{"formula": "amorphous In-Ga-Zn oxide (In:Ga:Zn = 5:1:6)", "case": "O atom (neighbours Zn at 1.91 Å (which has 4 O), Zn at 1.97 Å (4 O), Zn at 2.01 Å (5 O), In at 2.30 Å (6 O); 2.37 Å from the defect) with the most spin in its sphere at interstitial H (charge 0; as H on metal; nearest metals Zn at 1.6 Å, Zn at 1.8 Å, Zn at 2.4 Å, Zn at 3.2 Å and Zn at 3.3 Å)", "xc": "r²SCAN", "remark": "a learned potential made the glass; the structure isn't a minimum in HSE06; this form is never the stable one in HSE06", "oxygen-17 isotropic hyperfine coupling (HFC) [MHz]": -37.0, "principal value of A(¹⁷O) with the smallest magnitude [MHz]": 2.0, "principal value of A(¹⁷O) with the second-largest magnitude [MHz]": 2.0, "principal ¹⁷O HFCC (largest in magnitude) [MHz]": -115}
{"formula": "adsorbate-free Cu(100) surface", "case": "ordered monolayer of the phosphonic acid C18H39O3P (R-PO(OH)2 → RPO3H* + ½ H2, R = octadecyl), 3.94 molecules per square nanometre, with 1 in the computational cell", "xc": "rev-vdW-DF2", "N_gauche in the tails [per cell]": 0, "⟨N_bonds⟩ (molecule–surface) [per molecule]": 3, "mean bond length between adsorbate O and surface Cu [angstrom]": 2.12}
{"formula": "(2×1) Ge(001) with H termination everywhere else", "case": "band of the umbrella of GeH3 bonded to Ge (one mode per cell) at the reacting site before the step GeH3* → GeH* + H2(g) (at the two atoms of one dimer (Ge-GeH3 and Ge-H)), 2.6 nm² surface cell", "xc": "rev-vdW-DF2", "remark": "not checked against measurements", "integrated IR absorption intensity per cell, polarised along the surface normal [km/mol]": 100}
{"formula": "non-crystalline InGaZnO4 formed by cooling at 270 kelvin per picosecond", "case": "O atom (bonded to 1 In, 1 Ga and 1 Zn at 1.82 to 2.06 Å), pristine, quenched model 5", "xc": "LAK on r2SCAN geometries", "remark": "such values missed their lab check; a learned potential made the glass", "¹⁷O quadrupolar coupling constant C_Q [MHz]": 5.81}